Calculated properties

TaSn$_{3}$S$_{4}$Se$_{4}$ [Pm], substitutional tellurium impurity at the selenium site (site 1 of 3), 1/8 substitution
functional: r2SCAN+D3(BJ)
density of states N(E) averaged over approximately E$_{F}$ ± 0.4 eV: 0.229 states/eV per atom

Ca$_{2}$Cu$_{3}$Ge [P6$_{3}$/mmc], substitutional gallium impurity at the germanium site, 1/6 substitution
functional: r2SCAN meta-GGA
density of states N(E) averaged over approximately E$_{F}$ ± 0.4 eV: 0.381 states/eV per atom

rock-salt YSe [Fm-3m], As substituting for Se, 1 in 27
functional: HSE06 hybrid DFT
density of states N(E) averaged over approximately E$_{F}$ ± 0.4 eV: 0.383 states/eV per atom

Ti$_{2}$Sn$_{3}$SSe$_{9}$ [P1]
functional: HSE12
density of states N(E) averaged over approximately E$_{F}$ ± 0.4 eV: 0.138 states/eV per atom

Ba$_{3}$NiRu$_{2}$Ir$_{3}$Sb$_{4}$As$_{2}$ [C2]
functional: r2SCAN+rVV10
density of states N(E) averaged over approximately E$_{F}$ ± 0.4 eV: 0.559 states/eV per atom

Ni$_{6}$AuIn$_{3}$Sn$_{2}$ [Pmm2]
functional: DFT (PBEsol)
density of states N(E) averaged over approximately E$_{F}$ ± 0.4 eV: 0.628 states/eV per atom

Ag$_{3}$O [P-31m], neutral oxygen vacancy defect, periodic cell with 24 atoms
functional: DFT (PBEsol)
density of states N(E) averaged over approximately E$_{F}$ ± 0.4 eV: 0.159 states/eV per atom

CoNiPt$_{2}$Se$_{8}$ [P1]
functional: rVV10
density of states N(E) averaged over approximately E$_{F}$ ± 0.4 eV: 0.378 states/eV per atom
mixing energy relative to CoPtSe$_{4}$ and NiPtSe$_{4}$ in the P1 structure: -4.752 meV/atom

Ti$_{6}$CoS$_{2}$ [P31m], neutral titanium vacancy defect (12-fold site), periodic cell with 27 atoms
functional: HSE06 hybrid DFT
density of states N(E) averaged over approximately E$_{F}$ ± 0.4 eV: 0.512 states/eV per atom

NiAgCu6 [Pm], neutral Cu vacancy (next to 4 Ag, 6 Cu and 2 Ni), 32-atom cell
functional: r2SCAN meta-GGA
density of states N(E) averaged over approximately E$_{F}$ ± 0.4 eV: 0.445 states/eV per atom

RuNi$_{7}$ [Fm-3m]
functional: MS1
density of states N(E) averaged over approximately E$_{F}$ ± 0.4 eV: 1.017 states/eV per atom
electron spin polarization in an energy window around E$_{F}$: -54.78 %
maximum site-projected spin moment: 1.431 μB

Ba2IrCu [R3m]
functional: DFT (PBEsol)
density of states N(E) averaged over approximately E$_{F}$ ± 0.4 eV: 0.644 states/eV per atom

Rb3As2 [C2/c], Ca substituting for Rb (10-fold site), 1 in 18
functional: HSEsol
density of states N(E) averaged over approximately E$_{F}$ ± 0.4 eV: 0.609 states/eV per atom

WVS3Se [Imm2, no. 44]
functional: rVV10
density of states N(E) averaged over approximately E$_{F}$ ± 0.4 eV: 0.234 states/eV per atom
electron spin polarization in an energy window around E$_{F}$: -27.83 %
maximum site-projected spin moment: 0.856 μB

Ni$_{3}$Ga$_{2}$Al [P-3m1], substitutional zinc impurity at the gallium site, 1/12 substitution
functional: DFT (PBEsol)
density of states N(E) averaged over approximately E$_{F}$ ± 0.4 eV: 0.473 states/eV per atom

Sr3Fe2CoO9 [P-3m1]
functional: HSE06 hybrid DFT
remark: doubtful: the cells may be in different spin or electronic states, so their differences needn't come from the stated change
density of states N(E) averaged over approximately E$_{F}$ ± 0.4 eV: 0.078 states/eV per atom
electron spin polarization in an energy window around E$_{F}$: 84.95 %
maximum site-projected spin moment: 3.461 μB

BaZn2Bi2 [P-3m1], Cd substituting for Zn, 1 in 12
functional: rev-vdW-DF2
density of states N(E) averaged over approximately E$_{F}$ ± 0.4 eV: 0.125 states/eV per atom

NbSn$_{4}$S$_{6}$Se$_{4}$ [P3m1], substitutional bromine impurity at the sulfur site (site 2 of 6), 1/24 substitution
functional: r2SCAN+D3(BJ)
density of states N(E) averaged over approximately E$_{F}$ ± 0.4 eV: 0.236 states/eV per atom

YbCu2 [P63/mmc], Pd substituting for Cu (site 1 of 2), 1 in 24
functional: DFT-LDA
remark: doubtful
density of states N(E) averaged over approximately E$_{F}$ ± 0.4 eV: 0.475 states/eV per atom

D03 Fe$_{3}$Ge, substitutional cobalt impurity at the iron site (next to 4 Fe and 4 Ge), 1/24 substitution
functional: r2SCAN+rVV10
density of states N(E) averaged over approximately E$_{F}$ ± 0.4 eV: 0.722 states/eV per atom
electron spin polarization in an energy window around E$_{F}$: -46.36 %
total spin moment m$_{s}$ of the cell: 55.71 μB
maximum site-projected spin moment: 2.735 μB

Ni$_{3}$AgAl$_{4}$ [P4/mmm], neutral nickel on the silver site, periodic cell with 32 atoms
functional: HSE06 hybrid DFT
density of states N(E) averaged over approximately E$_{F}$ ± 0.4 eV: 0.282 states/eV per atom

Ge$_{2}$SbS$_{3}$ [P2$_{1}$/m]
functional: vdW-DF3-opt1
density of states N(E) averaged over approximately E$_{F}$ ± 0.4 eV: 0.202 states/eV per atom

La$_{5}$Tl$_{3}$ [C2/c], neutral interstitial thallium, periodic cell with 32 atoms
functional: TM
density of states N(E) averaged over approximately E$_{F}$ ± 0.4 eV: 1.024 states/eV per atom

Ta$_{4}$FeP [P4/mcc], substitutional niobium impurity at the tantalum site, 1/16 substitution
functional: HSE06 hybrid DFT
density of states N(E) averaged over approximately E$_{F}$ ± 0.4 eV: 0.531 states/eV per atom

HfZr$_{3}$MoC$_{5}$ [R3m], substitutional fluorine impurity at the carbon site (site 3 of 5), 1/15 substitution
functional: BEEF-vdW
density of states N(E) averaged over approximately E$_{F}$ ± 0.4 eV: 0.281 states/eV per atom

Zr5NiSb3 [P63/mcm], Au substituting for Ni, 1 in 4
functional: HISS
remark: doubtful: the cells may be in different spin or electronic states, so their differences needn't come from the stated change
density of states N(E) averaged over approximately E$_{F}$ ± 0.4 eV: 0.452 states/eV per atom

La$_{2}$Pd$_{4}$ZnAl$_{3}$ [C222], neutral zinc on the aluminum site (4-fold site), periodic cell with 30 atoms
functional: r2SCAN meta-GGA
density of states N(E) averaged over approximately E$_{F}$ ± 0.4 eV: 0.653 states/eV per atom

MgPd$_{6}$Ag$_{5}$ [C2/m], neutral silver vacancy defect (site 1 of 3), periodic cell with 36 atoms
functional: r2SCAN meta-GGA
density of states N(E) averaged over approximately E$_{F}$ ± 0.4 eV: 0.433 states/eV per atom

In$_{3}$Ga$_{3}$N$_{5}$As [Cm], substitutional sulfur impurity at the nitrogen site (site 4 of 5), 1/15 substitution
functional: HSE06 hybrid DFT
density of states N(E) averaged over approximately E$_{F}$ ± 0.4 eV: 0.055 states/eV per atom

Y$_{2}$Ag$_{2}$Ga$_{3}$ [C2/m]
functional: HSE06 hybrid DFT
density of states N(E) averaged over approximately E$_{F}$ ± 0.4 eV: 0.360 states/eV per atom

V$_{6}$RhGa [Pm-3]
functional: WC
density of states N(E) averaged over approximately E$_{F}$ ± 0.4 eV: 1.132 states/eV per atom

Pt$_{4}$Ag$_{5}$ [I4/mmm], neutral platinum vacancy defect, periodic cell with 27 atoms
functional: HSE06 hybrid DFT
density of states N(E) averaged over approximately E$_{F}$ ± 0.4 eV: 0.378 states/eV per atom